Simulation summary

GGA-PBE gives Ti2SiGe (No. 47) a distance from Ge to its farthest first-shell neighbor of 2.926 Å.

GGA-PBEsol predicts that TaNb2C3 (No. 12) has an average DOS within approximately ±0.4 eV of the Fermi level of 0.435 states/eV per atom.